DFT-HSE06 predicts that niobium diantimonide in Immm has a ΔH_f of 0.34 eV atom⁻¹.